Calculations on O on a lattice site in Si (charge 0, C2v symmetry, local vibrational mode: the 2nd highest of 2, mostly of atoms other than the defect's O) with r2SCAN yield a ν_harm(¹⁸O) − ν_harm(¹⁶O) for isotopic substitution of the defect O of -2.6 cm-1.